Calculated properties

A neutral interstitial O atom (O_{i}) in Cd6Se5Te in Pmm2 (cell size N_atoms = 24) was studied in DSH, where its calculated maximum bandgap in the neighbourhood of the Fermi energy equals 1.763 eV and its calculated HOMO-LUMO energy gap ΔEHL equals 1.763 eV.
A neutral S vacancy (site 5 of 5) in TaW3S5Se3 in Cm (24-atom cell) was studied in MS-PBEl, where its DOS within ~0.4 eV of EF equals 0.339 states/eV per atom.
Within LDA, Sc4AsTe3 in I4/mmm is found to have a DOS within ~0.2 eV of EF of 0.547 states/eV per atom.
Within OFR2, a neutral vacancy on the Zn sublattice (V_{Zn}) (site 1 of 5) in MgZn5S2Se4 in Cm (24-atom supercell, elemental reference states) (remark: doubtful: it includes the strain energy of another functional's geometry) is found to have a formation energy of 3.63 eV.
A neutral vacancy on the La sublattice (V_{La}) (12-fold site) in La2Pd5Si2 in P4/mmm (36-atom supercell, elemental reference states) was studied in r2SCAN+SOC (remark: doubtful: it includes the strain energy of another functional's geometry), where its formation energy equals 4.03 eV.
Within rev-vdW-DF2, a sheet of ordered WS1.5Se0.5 in P21/m (layer count 2) is found to have an ionisation energy of 5.13 eV.
Within r2SCAN, a neutral Zr vacancy (3-fold site) in Zr4C3P in R-3m (32-atom cell, from the pure elements) is found to have a formation energy of 6.76 eV.
Cd substituting for In (next to 2 As and 2 P) in In3Ga2P4As in I-4m2 (1 in 9) was studied in BEEF-vdW (remark: doubtful: it includes the strain energy of another functional's geometry), where its substitution energy equals 0.81 eV.
A neutral vacancy on the Ta sublattice (V_{Ta}) in calcium metatantalate in C2/m (36-atom supercell, elemental reference states) was studied in r2SCAN, where its formation energy equals 14.81 eV.
A neutral vacancy on the As sublattice (V_{As}) (site 3 of 6) in GaAl6As6Sb in Cm (cell size N_atoms = 42) was studied in r2SCAN, where its M_tot per cell equals 1 Bohr magnetons and its maximum spin magnetic moment on a single atom equals 0.109 Bohr magnetons.
Within PET-OMat-S (machine-learned potential), Ca2Pd2In3 in C2/m is found to have a V/N of 23.6 Å³ per atom.
BaCu2Sb2(100) in P4/nmm (film thickness 9.3 Å) was studied in PBEsol, where its surface energy γ equals 0.71 J m⁻².
The (010) surface of HfZr2MoC4 in C2/m (4.8 Å film) was studied in HSE12, where its work function Φ equals 3.64 eV.
Within PBEsol, an As dopant on a S site (As_{S}) (next to 3 Ba and 3 Ca) in Ba2CaS3 in P-3m1 (substitution level 1/12) is found to have a M_tot per cell of 1 Bohr magnetons and a maximum spin magnetic moment on a single atom of 0.432 Bohr magnetons.
CoMoAs2(10-10) in P63/mmc (film thickness 8.9 Å) was studied in HSE06, where its DOS within ~0.2 eV of EF equals 0.534 states/eV per atom.
Ru2Ni in Cmcm was studied in mBEEF, where its DOS within ~0.2 eV of EF equals 1.097 states/eV per atom.
Within MS1, a neutral Nb-on-Mo antisite (site 2 of 5) in NbWMo14 in P4/mmm (32-atom cell, from the pure elements) (remark: doubtful: it includes the strain energy of another functional's geometry) is found to have a formation energy of -0.45 eV.
A neutral vacancy on the In sublattice (V_{In}) (next to 4 P) in In2Al6P5As3 in P3m1 (cell size N_atoms = 64) was studied in PBEsol+SOC (remark: doubtful: the moment doesn't fit the electron count, so bands are partly filled on this k-mesh), where its M_tot per cell equals 0.784 Bohr magnetons, its maximum spin magnetic moment on a single atom equals 0.233 Bohr magnetons and its maximum absolute local orbital moment equals 0.001 Bohr magnetons.
Within PET-OMat-S (machine-learned potential), Ta3VIr2Co4 in Amm2 is found to have a formation energy from the elements of -0.33 eV/atom.
Within HSE06, a Bi dopant on a Sn site (Bi_{Sn}) in AuSn2 in C2/c (substitution level 1/16) is found to have a DOS within ~0.4 eV of EF of 0.380 states/eV per atom.
U2PN2(11-20) in P-3m1 (film thickness 7.5 Å) was studied in r2SCAN, where its calculated bandgap energy equals 0.00 eV.
Within r2SCAN, La2Ni3PtGe4 in P-4m2 is found to have a V/N of 17.6 Å³ per atom.
Within r2SCAN, a neutral vacancy on the N sublattice (V_{N}) in Hf6CN2 in P-31m (27-atom supercell, elemental reference states) (remark: doubtful) is found to have a formation energy of 4.49 eV.
Within PET-MAD-S 1.6 (machine-learned potential), Pd2AgSb(110) in Fm-3m (film thickness 4.6 Å) is found to have a surface energy γ of 0.83 J m⁻².
The (100) surface of FrNa2AsS4 in I-42m (3.6 Å film) was studied in HSE06, where its electron affinity (EA) equals 2.98 eV.
Within HSE06, BaLaZn2Si2(11-20) in P-3m1 (film thickness 4.2 Å) is found to have a calculated bandgap energy of 0.00 eV.
Ru2RhCoAl4(11-20) in R3m (film thickness 4.2 Å) was studied in r2SCAN+SOC (remark: doubtful: it includes the strain energy of another functional's geometry), where its surface energy γ equals 2.41 J m⁻².
A neutral vacancy on the F sublattice (V_{F}) (next to 2 Ca) in Cs4CaF5 in I4/m (cell size N_atoms = 30) was studied in LDA, where its DOS within ~0.4 eV of EF equals 0.214 states/eV per atom.
A Ge dopant on a Sb site (Ge_{Sb}) (site 1 of 8) in In3Ga4AlSb8 in Pm (substitution level 1/16) was studied in PET-MAD-S 1.6 (machine-learned potential), where its substitution energy equals 0.56 eV.
Within TM, MnNi5P in P4/mmm is found to have a DOS within ~0.4 eV of EF of 0.633 states/eV per atom, a spin polarisation near the Fermi level of 25.34 % and a maximum spin magnetic moment on a single atom of 3.495 Bohr magnetons.
Within B1WC, a neutral interstitial O atom (O_{i}) in Hf4SSeTe6 in Pm (cell size N_atoms = 24) is found to have a calculated maximum bandgap in the neighbourhood of the Fermi energy of 0.603 eV and a calculated HOMO-LUMO energy gap ΔEHL of 0.603 eV.
Within PBEsol, magnesium titanate(001) in P-1 (film thickness 10.1 Å) is found to have a surface energy γ of 0.65 J m⁻².